First-principles data

formula & space group & system & functional & remark & result \\
\hline
Si(110), with one H on each top Si atom & - & reaction Si-H* + AlMe3 → Si-AlMe2* + CH4 (ligand exchange on a hydrogen-ended surface), 1.25 nm² cell & RPBE//r2SCAN+rVV10 & not checked against measurements & intrinsic activation energy (adsorbed state to transition state) 1.19 eV; transition-state energy relative to the separated reactants 1.40 eV; reverse activation energy relative to the adsorbed products 1.56 eV; overall energy barrier including desorption (largest rise from any state to a subsequent one) 1.40 eV \\
SiO$_2$ on polar-face GaN & - & N atom (bonded to 1 H at 1.01 Å and 3 Ga at 1.93 to 1.95 Å; bonded to the added H; 0.9 Å into the GaN from the interface at the N face (000-1) of GaN) at interstitial H (charge +1; 0.1 Å into the amorphous SiO2 from the interface at the N face (000-1) of GaN) in a stack & HSE06 ΔSCF & atoms' shifts narrowly missed their lab check; one small model of the interface & N 1s binding energy minus its average over interior sites of the GaN without the defect 1.14 eV \\
monoclinic HfO2 & P21/c & W on Hf's site next to Y on Hf's site, charge -1, spin 1, about C1 symmetry, nucleus: Y with 7 O at 2.17 to 2.36 Å, part of the defect, 3.31 Å from the atom with the most spin & DFT-HSE06 & hardly checked against measurements for such a metal; the isotropic part lacks core polarization & ⁸⁹Y isotropic hyperfine coupling constant -1.35 MHz; Y-89 axial HFCC b (A∥ = a$_{iso}$ + 2b) -0.15 MHz \\
amorphous In-Ga-O with In:Ga = 1:1 & - & O atom (neighbours Ga at 1.86 Å (which has 5 O), In at 2.09 Å (5 O), In at 2.19 Å (6 O)), defect-free, melt-quenched sample 5, broadened by 1 eV, energy scale aligned to the experimental peak of ZnO & r2SCAN with half a core hole & such values missed their lab check; a learned potential made the glass & oxygen K-edge photoabsorption onset (defined by σ reaching 0.25 Mb) 531.43 eV; intensity-weighted mean energy of the O K-edge absorption (528–548 eV) 538.80 eV; O K-edge NEXAFS peak position (1st of 2) 535.5 eV; position of the 2nd of 2 oxygen K-edge absorption peaks 538.3 eV \\
amorphous In-Zn-O with In:Zn = 2:1 & - & In atom (bonded to 5 O; to 6 O without the defect; 2.37 Å from the defect) at an O vacancy holding one H (charge -1; as H on metal; the missing O was bonded to 4 In; nearest metals In at 1.7 Å, In at 2.4 Å, In at 2.5 Å, In at 2.5 Å and Zn at 2.8 Å) & DFT-r2SCAN & such values missed their lab check, which had only other elements; a learned potential made the glass; it may ionize in a larger cell; metals trap two of the electrons, and in HSE06 such forms are almost never as stable as charge +1; includes a lasting rearrangement of the glass & indium-115 quadrupolar coupling C_Q -65 MHz; asymmetry parameter of the nuclear quadrupole interaction 0.58 \\
MgF2(110) & - & ligand transfer F* + Sn(acac)2 → acac* + SnF(acac), which hands acac to a top Mg atom (originally bonded to 5 F), 1.58 nm² cell & ωB97M-V//r2SCAN+rVV10 & r2SCAN+rVV10 missed its lab check on barriers; a lower path may exist; crowded by its periodic images; the saddle may be that of another motion & activation energy barrier, intermediate as reference 0.90 eV; transition-state energy relative to the separated reactants -0.96 eV; reverse activation barrier relative to an intermediate 0.45 eV \\
zinc-blende GaP & - & palladium-on-gallium substitution, charge -3, atom: P with 3 Ga at 2.30 Å and 1 Pd at 2.31 Å, 2.3 Å from the defect & r2SCAN ΔSCF & such values missed their lab check, which had only other elements; one k-point can split like atoms by about 0.3 eV & P 2p core-level shift relative to the perfect crystal -1.35 eV; P 2p BE shift due to initial-state effects, relative to the perfect lattice -1.34 eV; final-state contribution to the P 2p core-level shift relative to the perfect crystal -0.01 eV \\
4H-SiC & - & magnesium-on-silicon substitution adjacent to a vacant carbon site, 4H structure, charge state -2, at the carbon site coordinated by 4 Si at 1.88 to 1.90 Å and the silicon site coordinated by 4 C at 1.88 to 1.89 Å & DFT-r2SCAN & such values missed their lab check & initial-state ΔE$_B$(C 1s) w.r.t. perfect crystal (avg. of 2 atoms at r = 2.6 Å from defect center, lower-valued of 2 site types at this r) -1.89 eV; initial-state C 1s core-level shift (CLS, binding-energy scale) from pristine bulk for one atom in the shell 2.6 Å from the defect center, higher in value of the shell's 2 site classes -1.67 eV; C 1s initial-state CLS (binding-energy scale, perfect-crystal reference) of one atom at a distance of 3.0 Å from the defect centre -0.90 eV; C 1s core-electron binding energy shift ΔCEBE referenced to defect-free bulk (initial-state model, mean of 2 atoms at a distance of 3.1 Å from the defect centre) -0.25 eV; C 1s core-electron binding energy shift ΔCEBE referenced to defect-free bulk (initial-state model, mean of 2 atoms at a distance of 3.8 Å from the defect centre) -0.45 eV \\
Ti$_2$AlC & P6$_3$/mmc & (0001) cleavage, MAX phase, separated at the Ti–Al interplanar gap (2.28 Å) & DFT-r2SCAN & r2SCAN probably overstates the clean faces' magnetism & unrelaxed separation energy at an opening displacement of 1.05 Å 2.184 J m-2; unrelaxed separation energy at an opening displacement of 1.4 Å 2.952 J m-2; unrelaxed separation energy at an opening displacement of 1.9 Å 3.456 J m-2; unrelaxed separation energy at an opening displacement of 2.6 Å 3.759 J m-2; unrelaxed separation energy at an opening displacement of 3.6 Å 3.900 J m-2; ideal work of separation (rigid, fully separated) 3.949 J m-2 \\
Si$_{30}$B$_8$O$_{72}$ glass (a borosilicate with cation ratio B:Si = 4:15) & - & one triplet O2 molecule, lowest-energy site in one cell, centered 3.22 Å from the nearest atom of the pristine glass, shortest contact O–B 3.16 Å & r2SCAN+rVV10 & not checked against measurements; the glass is a bond-switching model; the search can miss sites where the gas takes an electron or reacts & binding energy of the dissolved species in the host (free gas as zero, negative if bound) -0.29 eV; zero-point energy (ZPE) contribution to the energy of solution 0.02 eV \\
substitutional Ga at the Si site 0.4 Å below the Sc-terminated ScSi(010) surface & - & axes c < a < b & rev-vdW-DF2 & run without spin, though it may be magnetic & Ga height above the topmost atoms of the clean surface -0.25 Å; off-center displacement of Ga 0.14 Å; nearest Ga–Si separation 2.55 Å; nearest Ga–Sc separation 2.75 Å; net Bader charge of Ga -1.07 e; maximum host-atom displacement 0.04 Å \\
clean TiN(100) & - & Si atom (in I3Si; bonded to 3 I, and to Ti of the surface) of reacted SiI4 (split into I3Si (on Ti) and I (on Ti)), adsorbate coverage of 0.86 per nm² & r2SCAN ΔSCF on r2SCAN+rVV10 geometries & not checked against measurements; other products may be lower & Si 2p3/2 BE shift from Si with 4 bonded I neighbors in SiI$_4$ vapor (WF of the adsorbate-free surface added) -5.06 eV; initial-state Si 2p3/2 binding energy shift (vs. Si bound to 4 I in gaseous SiI$_4$, work function of the adsorbate-free surface added) -2.87 eV; final-state (FS) term of the Si 2p3/2 CLS (ref. Si bound to 4 I in SiI$_4$ gas, adsorbate-free surface WF added) -2.19 eV \\